Computed values

crystal	space group	theory	permittivity at 633 nm (ε1)	permittivity at 633 nm (ε2)
orthorhombic Al4Ni2LuLa	Amm2, #38	r2SCAN meta-GGA	1.6	22